## the reaction NH3* → NH2* + H* on Ir(111) precovered with 5.8 NH per nm², 1.03 nm² cell
rev-vdW-DF2 results
remark: this method missed its lab check on clean surfaces' barriers
activation energy from the adsorbed reactant: 1.05 eV
reverse activation barrier from the separately adsorbed products: 0.72 eV
saddle-point energy with respect to the gaseous reactant: 0.39 eV
ΔE<sub>TS</sub> relative to the clean surface (gas-phase reference for both): 0.38 eV

## amorphous InGaZnO4, In atom (bonded to 6 O; 3.52 Å from the defect) at interstitial H (charge -1; as H on metal; nearest metals Ga at 1.7 Å, Zn at 1.7 Å, Zn at 2.8 Å, Ga at 3.1 Å and Zn at 3.2 Å)
r2SCAN results
remark: such values missed their lab check, which had only other elements; a learned potential made the glass; usually not the lowest form at this charge
indium-115 quadrupolar coupling C_Q: -210 MHz
EFG asymmetry parameter η: 0.64

## the gas-phase dissociative ionization e⁻ + HfF4(NMe3) → HfF3(NMe3)⁺ + F + 2 e⁻
B2GP-PLYP-D3(BJ)//ωB97X-D3(BJ) results
remark: not checked against measurements
thermochemical threshold at 0 K: 12.34 eV

## (101)-oriented α-cristobalite SiO<sub>2</sub> with a single-silanol surface concentration of 4.9 × 10¹⁴ cm⁻², Cl atom (in Cl3HTa; bonded to Ta; Cl-Ta 2.35 Å; one of 2 alike) of the adsorbed product of the step O-TaCl4* + SiH4 → O-TaHCl3* + SiH3Cl (earlier: TaCl5 binds at O-H and loses Cl as HCl), coverage 0.61 × 10¹⁴ cm⁻²
PBEsol ΔSCF on r2SCAN+rVV10 geometries results
remark: its lab check passed, but had no case like this; the product may have lower forms
Cl 2p3/2 XPS peak position on a binding-energy scale zeroed at the adsorbate-free surface's vacuum level and calibrated with one measured line: 204.92 eV

## the reaction Al(CH3)2BrCl* → Al(CH3)2Cl* + Br* on Al-terminated Al3Ta(110)
r2SCAN+rVV10//rev-vdW-DF2 results
remark: the same calculation in rev-vdW-DF2 missed its lab check
activation energy from the adsorbed reactant: 0.63 eV

## B2 RhAl [Pm-3m], r2SCAN-relaxed structure
r2SCAN + SOC results
average carrier speed at the Fermi level: 8.64 ×10⁵ m/s

## amorphous gallium zinc oxide with an atomic Ga:Zn ratio of 1:5, O atom (bonded to 4 Zn at 1.91 to 2.02 Å) (the higher in coupling of 2 such), non-defective cell, melt-quench realization 2
r2SCAN results
remark: such values missed their lab check; a learned potential made the glass
nuclear quadrupole coupling constant C_Q of ¹⁷O: -1.61 MHz
EFG asymmetry parameter η: 0.64

## amorphous 5:1:3 indium-gallium-zinc oxide, 11 O atoms (those within 4 Å of the defect) at an O vacancy (charge 0; the missing O was bonded to 3 In and 1 Ga; nearest metals In at 2.0 Å, In at 2.1 Å, In at 2.3 Å, Ga at 2.6 Å and In at 3.5 Å)
r2SCAN results
remark: not checked against measurements; a learned potential made the glass; it may ionize in a larger cell
average O 1s XPS binding-energy shift (initial-state approximation, referenced to the same atoms without the defect): -0.01 eV

## a-Si<sub>3</sub>N<sub>4</sub> with 4.3 NH<sub>2</sub>/nm² and 4.3 NH/nm², reaction N-H* + SiCl4 → N-SiCl3* + HCl, cell footprint 1.16 nm²
HSE06-D3(BJ)//r2SCAN+rVV10 results
remark: not checked against measurements; its edge-sharing tetrahedra may be unusually reactive; one patch of a glass that a learned potential made; the adsorbed by-product has given its proton to another atom; the slab has a lower form
ΔE, separated reactants → adsorbed products: -2.12 eV
gaseous product desorption energy: 1.38 eV

## clean alpha-Al<sub>2</sub>O<sub>3</sub> (0001), ordered monolayer of the phosphonic acid C12H27O3P (R-PO(OH)2 → RPO3H* + H*, R = dodecyl, H* on a surface anion), areal density 2.56 nm⁻², 1-molecule supercell
BEEF-vdW on rev-vdW-DF2 geometries results
remark: this kind of calculation missed its lab check; such changes were mostly too negative; protons moved, so the layer isn't quite the equation's product; includes a rearrangement of the surface
ΔΦ (vacuum level shift, no band bending): -0.26 eV

## amorphous 1:2:1 indium-gallium-zinc oxide, Zn atom (neighbours O at 1.92, 1.95 and 1.99 Å; H at 1.73 Å; nearest metal Zn at 2.98 Å; 1.73 Å from the defect) at an O vacancy holding one H (charge -1; as H on metal; the missing O was bonded to 1 In, 2 Ga and 1 Zn; nearest metals Zn at 1.8 Å, In at 2.2 Å, Ga at 2.4 Å, Ga at 3.1 Å and Zn at 3.4 Å)
HSE06 ΔSCF on r2SCAN geometries results
remark: not checked against measurements; a learned potential made the glass; it may ionize in a larger cell; metals trap two of the electrons, and in HSE06 such forms are almost never as stable as charge +1; without the cell's charged background, about 0.2 eV higher per unit of positive charge
ΔE<sub>B</sub>(Zn 2p) with respect to the pristine-film Zn average: 0.03 eV

## Br substituting for one Al atom at a depth of 4.1 Å in Al/Co-terminated CoAl(110)
rev-vdW-DF2 results
remark: this method missed its lab check on pure metals
ΔE for host + HBr(g) → host with Br replacing one Al + ½ H<sub>2</sub>(g) + Al(s): 5.32 eV

## near-interfacial V_O defect containing 2 added H atoms, a-SiO<sub>2</sub> on a-InGaZnO<sub>4</sub>, 0.7 Å deep in a-InGaZnO<sub>4</sub>, measured from interface 2
HISS results
remark: one site in one model; a lower structure may be missing; not checked against measurements
energy required to remove 2 H as free atoms, with the charge staying at +2: 5.18 eV
binding energy of 2 H relative to free atoms (positive = bound), with the Fermi level at the conduction band minimum of amorphous InGaZnO<sub>4</sub>: 5.18 eV

## gas-phase ligand-exchange intermediate (reactants ScCl<sub>3</sub> + SiH<sub>2</sub>Cl<sub>2</sub>, products ScHCl<sub>2</sub> + SiHCl<sub>3</sub>), total spin 0, having both the existing and the new bonds
PBE0-D3(BJ)//ωB97X-D3(BJ) results
remark: not checked against measurements
relative enthalpy ΔH at 298 K (isolated reactants taken as zero): 37.6 kJ mol⁻¹

## gaseous GaMe(SiMe3), name: methyl(trimethylsilyl)gallium
binary-encounter-Bethe (BEB) theory on Hartree-Fock orbitals with an ωB97M-V threshold results
remark: not checked against measurements
total electron-impact ionization cross section at 8 eV: 0.443 Å²
total electron-impact ionization cross section at 10 eV: 1.05 Å²
total electron-impact ionization cross section at 12 eV: 1.83 Å²
total electron-impact ionization cross section at 15 eV: 3.53 Å²
total electron-impact ionization cross section at 20 eV: 7.92 Å²
total electron-impact ionization cross section at 30 eV: 13.7 Å²

## Cu<sub>3</sub>Au [Pm-3m], (001) APB, 1/2[110] translation across the fault plane
PBEsol on r2SCAN geometries results
remark: the same calculation in r2SCAN missed its lab check
planar fault energy: 36.9 mJ/m²

## amorphous In-Ga-Zn oxide (In:Ga:Zn = 3:1:2), O atom (neighbours Zn at 1.96 Å (which has 4 O), Zn at 1.97 Å (4 O), In at 2.21 Å (6 O), Zn at 2.27 Å (5 O); 2.59 Å from the defect) at interstitial H (charge -1; as H on metal; nearest metals Ga at 1.6 Å, Zn at 2.1 Å, In at 3.1 Å, Zn at 3.2 Å and In at 3.3 Å)
r2SCAN results
remark: not checked against measurements; a learned potential made the glass; usually not the lowest form at this charge; includes a lasting rearrangement of the glass; without the cell's charged background, about 0.2 eV higher per unit of positive charge; with the core hole its sign may differ
initial-state oxygen 1s core-electron binding energy minus its mean value in the film without defects: -0.46 eV
initial-state contribution to the O 1s binding energy shift, referenced to the same atom with no defect present: -0.81 eV

## fully strained (unrelaxed in-plane) epitaxial Ni layer on Rh(100)
rev-vdW-DF2 results
remark: the same calculation in r2SCAN+rVV10 missed its lab check on wetting; the program warned about an electronic state
adsorption energy per atom of the first monolayer, free-atom reference (positive = exothermic): 4.92 eV

## W [Im-3m], uniaxial deformation normal to the (110) planes, Poisson effect suppressed
RPBE results
Cauchy stress at 1.2% tensile strain: 5.69 GPa
Cauchy stress at 3% tensile strain: 13.3 GPa
Cauchy stress at 6% tensile strain: 24.2 GPa
Cauchy stress at 9% tensile strain: 32.6 GPa
Cauchy stress at 12% tensile strain: 38.6 GPa
Cauchy stress at 15% tensile strain: 42.7 GPa

## Cl transfer from Al(CH<sub>3</sub>CH(CH<sub>2</sub>)CH<sub>3</sub>)3Cl* to the Al/Ni-terminated NiAl(110) surface to give Al(CH<sub>3</sub>CH(CH<sub>2</sub>)CH<sub>3</sub>)3* and Cl*
optB88-vdW//rev-vdW-DF2 results
remark: this method puts whole depositions too far uphill
surface reaction energy ΔE, each adsorbate in its own cell: 0.09 eV

## HfAl [Cmcm], chemical (antisite) disorder, long-range order parameter S = 0.00, with 1 fully ordered and 0 fully disordered
PBEsol results
remark: the lattice partly rebuilt itself on relaxing; a cell changed shape, which a film might not allow
shortest Al–Al distance: 2.50 Å
smallest separation between any aluminum atom and its nearest hafnium neighbour: 2.63 Å
shortest Hf–Hf distance: 2.76 Å

## interstitial H in amorphous In-Ga oxide (In:Ga = 3:1), mean over samples
DD-PBE0 + transition-state theory with r2SCAN prefactors results
remark: a learned potential made the glass; the activation energy is too high, to judge by measurements
E<sub>a</sub> from an Arrhenius fit of the defect diffusivity over 100–400 °C, charge state +1: 1.22 eV

## m-HfO<sub>2</sub>, Ru interstitial (Ru<sub>i</sub>), total spin moment of 1 μB in the +1 charge state and 0 μB in the 0 charge state
r2SCAN results
remark: this method missed its lab check
(0/+) level relative to the valence band maximum: 3.07 eV
(0/+) level's depth below the conduction band minimum: 1.52 eV

## Mn substituting for Se in free-standing monolayer 2H-WSe<sub>2</sub>
rev-vdW-DF2 results
remark: such values missed their lab check
(0/+) level relative to the valence band maximum: -0.20 eV
(0/+) level's depth below the conduction band minimum: 1.80 eV
vacuum-referenced (+1/0) charge transition level: -5.51 eV
(-/0) level relative to the valence band maximum: 1.65 eV
(-/0) level's depth below the conduction band minimum: -0.05 eV
vacuum-referenced (0/-1) charge transition level: -3.67 eV